Simulation summary

gallium(III) arsenate (Cmmm, #65), temperature: 300 by r2SCAN → lattice thermal conductivity along c at 300 K by the Boltzmann equation in r2SCAN 41.05 W/(m K)